DFT results

Q: What does PET-MAD-S 1.6 (machine-learned potential) give for SnAg2BeSe4 (I-4, tetragonal)?
A: The lowest zone-center optical phonon frequency (negative if imaginary) is 32.41 cm⁻¹, the κl,avg (300 K) is 1.073 W/(m·K), the in-plane (⊥ c) lattice thermal conductivity at 300 K is 1.138 W/(m·K), the lattice thermal conductivity in the c direction at 300 K is 0.942 W/(m·K) and the average κL at 300 K (isotopically pure) is 1.077 W/(m·K).

Task: estimate the DFT-PBEsol result for Ag5Pt (P-6m2, hexagonal).
Answer: lowest zone-center optical phonon frequency (negative if imaginary) 33.20 cm⁻¹, e-ph resistivity at 300 K (I ∥ ab) 2.283 μΩ-cm, c-axis resistivity due to electron-phonon scattering at 300 K 4.349 μΩ-cm, λ 0.164 and electron mean free path at 300 K 39.03 nm

Q: What does DFT-PBEsol give for Ga4Co6VMn (C2/m, monoclinic)?
A: The lowest zone-center optical phonon frequency (negative if imaginary) is 105.4 cm⁻¹.

Q: What does r2SCAN+rVV10 give for WHfSe2Te2 (P-6m2, hexagonal)?
A: The lowest zone-center optical phonon frequency (negative if imaginary) is 18.27 cm⁻¹.

Task: estimate the GFN1-xTB (tight binding) result for ordered Ge0.625Si0.375 (Pm, monoclinic) ((001) in-plane biaxial strain of +3.6%).
Answer: lowest zone-center optical phonon frequency (negative if imaginary) 59.19 cm⁻¹

Task: estimate the DFT (r2SCAN) result for TlSbTeO6 (P312, trigonal).
Answer: lowest zone-center optical phonon frequency (negative if imaginary) 46.26 cm⁻¹

Task: estimate the DFT-PBEsol result for AuSrAs (P63/mmc, hexagonal) (remark: doubtful: differences from other cells or methods may come from unequal k-meshes, smearings or other settings).
Answer: lowest zone-center optical phonon frequency (negative if imaginary) 53.34 cm⁻¹

Task: estimate the DFT-PBEsol result for ordered ScSe0.5S0.5 (R-3m, rhombohedral).
Answer: lowest zone-center optical phonon frequency (negative if imaginary) 171.4 cm⁻¹, e-ph resistivity at 300 K (I ∥ ab) 28.55 μΩ-cm, c-axis resistivity due to electron-phonon scattering at 300 K 69.78 μΩ-cm, λ 0.432 and electron mean free path at 300 K 4.692 nm

Task: estimate the DFT (r2SCAN) result for MgZn2Te3 (Imm2).
Answer: lowest zone-center optical phonon frequency (negative if imaginary) 54.46 cm⁻¹, κl,avg (300 K) 13.69 W/(m·K) and average κL at 300 K (isotopically pure) 14.15 W/(m·K)

Q: What does DFT (r2SCAN) give for K2CaSn2S4 (C2/m) (+3.6% biaxial strain in the (100) plane)?
A: The lowest zone-center optical phonon frequency (negative if imaginary) is 16.17 cm⁻¹.

Q: What does hybrid DFT (HSE06) give for PbCdS2 (P4/mmm, tetragonal)?
A: The lowest zone-center optical phonon frequency (negative if imaginary) is -32.74 cm⁻¹.

Task: estimate the r2SCAN+D3(BJ) result for K2AcLaS4 (P2/m).
Answer: lowest zone-center optical phonon frequency (negative if imaginary) 60.02 cm⁻¹, average high-frequency dielectric constant 4.257 and directionally averaged long-wavelength refractive index 2.063

Task: estimate the DFT-PBEsol result for Ga2S3 (I41md, tetragonal).
Answer: lowest zone-center optical phonon frequency (negative if imaginary) 68.39 cm⁻¹

Q: What does DFT-PBEsol give for PdRh2V (P4/mmm, tetragonal)?
A: The lowest zone-center optical phonon frequency (negative if imaginary) is 72.88 cm⁻¹, the e-ph resistivity at 300 K (I ∥ ab) is 22.95 μΩ-cm, the c-axis resistivity due to electron-phonon scattering at 300 K is 25.21 μΩ-cm, the λ is 0.456 and the electron mean free path at 300 K is 4.418 nm.

Q: What does DFT-PBEsol give for SnHgCu2S4 (I-42m, tetragonal) (+2% strain along [110], no Poisson relaxation)?
A: The lowest zone-center optical phonon frequency (negative if imaginary) is 45.43 cm⁻¹.

Task: estimate the DFT-PBEsol result for CsO (Immm, orthorhombic).
Answer: lowest zone-center optical phonon frequency (negative if imaginary) 69.70 cm⁻¹

Q: What does rVV10 give for Sn2TiSe6 (C2/m, monoclinic) (uniaxial [010] strain of -2.4%)?
A: The lowest zone-center optical phonon frequency (negative if imaginary) is -36.87 cm⁻¹.

Q: What does DFT-PBEsol give for SnRb2F2Cl4 (C2/m, monoclinic) (lattice parameters set to Rb2GeF2Cl4 values)?
A: The lowest zone-center optical phonon frequency (negative if imaginary) is -43.76 cm⁻¹.

Q: What does PET-OMat-S (machine-learned potential) give for MnV2 (I4/mmm, tetragonal) ((110) in-plane biaxial strain of -0.5%)?
A: The lowest zone-center optical phonon frequency (negative if imaginary) is 224.1 cm⁻¹.

Q: What does r2SCAN+D3(BJ) give for VLiF6 (C2/m, monoclinic) (uniaxial [001] strain of -2.4%)?
A: The lowest zone-center optical phonon frequency (negative if imaginary) is -49.92 cm⁻¹, the average high-frequency dielectric constant is 2.515 and the directionally averaged long-wavelength refractive index is 1.586.

Task: estimate the DFT (r2SCAN) result for Bi2Te2O7 (C2/m, monoclinic) (uniaxial [100] strain of +1%).
Answer: lowest zone-center optical phonon frequency (negative if imaginary) -61.80 cm⁻¹, average high-frequency dielectric constant 4.730 and directionally averaged long-wavelength refractive index 2.175

Task: estimate the PET-OMAD-S (machine-learned potential) result for ordered TaTiGe0.5Si0.5 (P4mm, tetragonal).
Answer: lowest zone-center optical phonon frequency (negative if imaginary) 72.72 cm⁻¹

Q: What does PET-OMat-S (machine-learned potential) give for CuVSe2 (P63mc, hexagonal)?
A: The lowest zone-center optical phonon frequency (negative if imaginary) is 43.55 cm⁻¹.

Task: estimate the DFT-PBEsol result for MoV2O8 (Cmm2, orthorhombic) (uniaxial [100] strain of +2%).
Answer: lowest zone-center optical phonon frequency (negative if imaginary) -213.9 cm⁻¹